Calculated properties

1. C8H10K2N2Zn (C2/c), (100) surface, ending in half a plane of K over H, from the bulk band edges: DFT-HSE06 valence band maximum below the vacuum level 6.35 eV
2. Ti$_2$La$_2$SiO$_9$ (No. 12), Si monovacancy, optimal growth conditions for forming the defect: r2SCAN with HSE06 band edges formation energy E$_f$ of the defect with charge -3 for a Fermi level at the top of the valence band 11.47 eV, formation energy E$_f$ of the defect with charge -4 for a Fermi level at the top of the valence band 14.02 eV